1. HgZn3SSe3 [Cm], (010) surface, 4.0 Å film: DFT (r2SCAN) surface energy 0.29 J/m²
2. Rh3Pu (111) [Pm-3m], 6.8 Å slab: hybrid DFT (HSE06) (remark: doubtful: it includes the strain energy of another functional's geometry) surface energy 1.34 J/m²
3. MgCa2O3 (11-20) [P-3m1], 9.7 Å slab: r2SCAN+D3(BJ) surface energy 1.86 J/m²
4. Nb2TaO6 (001) [P42/mnm], 17.5 Å slab: SG4 (remark: doubtful: it includes the strain energy of another functional's geometry) surface energy 1.19 J/m²
5. Ti2NiO5 (001) [Cmcm], 9.8 Å slab: r2SCAN+rVV10 (remark: doubtful: it includes the strain energy of another functional's geometry) surface energy 1.58 J/m²
6. CuPt4Co3 (110) [P4/mmm], 5.7 Å slab: r2SCAN+rVV10 (remark: doubtful: it includes the strain energy of another functional's geometry) surface energy 2.50 J/m²
7. Ti4CoBi2 [I4/mcm], (101) surface, 8.7 Å film: DFT (r2SCAN) (remark: doubtful: it includes the strain energy of another functional's geometry) surface energy 1.57 J/m²
8. ZrF4 (001) [P21/c], 3.8 Å slab: MACE-MPA-0 (machine-learned potential) surface energy 0.34 J/m²
9. Co2SrGeP (100) [I4mm], 7.5 Å slab: DFT (PBEsol) surface energy 1.42 J/m²
10. RbCoBiCl6 [P312], (11-20) surface, 6.7 Å film: DFT (LDA) (remark: doubtful: it includes the strain energy of another functional's geometry) surface energy 0.16 J/m²
11. In3Se2S2 (010) [C2/m], 7.7 Å slab: PET-OMat-S (machine-learned potential) surface energy 0.13 J/m²
12. AlCuMg2 (11-20) [P63/mmc], 10.9 Å slab: DFT (PBEsol) surface energy 1.01 J/m²
13. Mg3BN3 (110) [P4/mmm], 4.4 Å slab: DFT (PBEsol) surface energy 0.82 J/m²
14. MnKO4 (001) [Pnma], 7.4 Å slab: DFT (PBEsol) surface energy 0.11 J/m²
15. InCaO2Cl (100) [C2/m], 5.4 Å slab: DFT (PBEsol) surface energy 0.74 J/m²
16. ZrCaP (100) [P4/nmm], 10.3 Å slab: DFT (PBEsol) surface energy 1.31 J/m²
17. GaRuMg (100) [Amm2], 10.5 Å slab: DFT (PBEsol) surface energy 1.41 J/m²
18. ordered CdS0.2Se0.2Te0.6 (010) [Cm], 8.9 Å slab: DFT (r2SCAN) surface energy 0.28 J/m²
19. Zn2BeTe3 (100) [Imm2], 8.4 Å slab: DFT (r2SCAN) surface energy 0.33 J/m²
20. AlZnPd4Zr2 (10-10) [P-3m1], 11.1 Å slab: DFT (LDA) (remark: doubtful: it includes the strain energy of another functional's geometry) surface energy 2.31 J/m²
21. RbHS (010) [P21/m], 10.1 Å slab: PBEsol+D3(BJ) (remark: doubtful: it includes the strain energy of another functional's geometry) surface energy 0.33 J/m²
22. InZnCa (10-10) [P-62m], 12.6 Å slab: vdW-DF2 (remark: doubtful: it includes the strain energy of another functional's geometry) surface energy 0.51 J/m²
23. Co2Ir3W (110) [C2/m], 10.1 Å slab: SevenNet-l3i5 (machine-learned potential) surface energy 3.05 J/m²
24. Mn6V5Si (010) [Cmmm], 12.0 Å slab: DFT (PBEsol) (remark: doubtful) surface energy 3.54 J/m²
25. NiNaO2 (010) [P21/c], 6.0 Å slab: hybrid DFT (HSE06) (remark: doubtful: it includes the strain energy of another functional's geometry) surface energy 1.19 J/m²
26. NiNbSi (001) [Pnma], 7.0 Å slab: DFT (PBEsol) surface energy 2.99 J/m²
27. TaLaGe (100) [P4/nmm], 8.1 Å slab: r2SCAN+SOC (remark: doubtful: it includes the strain energy of another functional's geometry) surface energy 1.52 J/m²
28. Au2NiLa2 (010) [C2/m], 6.0 Å slab: DFT (r2SCAN) surface energy 1.12 J/m²
29. AgFrF5 (100) [C2/m], 13.3 Å slab: hybrid DFT (HSE06) (remark: doubtful: it includes the strain energy of another functional's geometry) surface energy 0.08 J/m²
30. PdHfSi2 (010) [Pmc21], 13.9 Å slab: DFT (LDA) (remark: doubtful: it includes the strain energy of another functional's geometry) surface energy 2.86 J/m²
31. Al2IrLa (11-20) [R3m], 8.7 Å slab: vdW-DF3-opt2 (remark: doubtful: it includes the strain energy of another functional's geometry) surface energy 1.38 J/m²
32. MoW5 (110) [P4/mmm], 4.5 Å slab: r2SCAN+SOC surface energy 3.30 J/m²